formula & space group & case & functional & remark & theoretical electronic band gap [eV] & experiment \\
\hline
VSnS$_4$ & P2/m & uniaxial strain ∥ [001]: +0.8% & LDA & - & 0.0 & - \\
CdZn$_2$Se$_3$ & Cm & Cm configuration & LDA & - & 0.6 & - \\
h-BN & P63/mmc & +2% biaxial strain in the (0001) plane & GW (G₀W₀@LDA) & - & 4.7 & unstrained BN (hexagonal, P63/mmc): band gap = 5.9 eV (direct) \\
LaLuF$_6$ & P2/m & - & HSE06@PBE & doubtful: the result may have an error that comes from the set-up or the analysis & 11.1 & - \\
α-SnS & Pnma & (100)-plane biaxial strain: -2.4% & HSE06@PBE & - & 0.9 & unstrained SnS (Pnma): band gap = 1.1 eV \\
Cs$_2$O & P6$_3$/mmc & - & LDA (VWN) & - & 0.6 & Cs2O (R-3m): band gap = 2.0 eV (approximate) \\
Mg4CdZnAs4 & Pm & - & PBEsol & - & 0.5 & - \\
Cd2AsBr & P3m1 & - & AM05 & - & 0.0 & - \\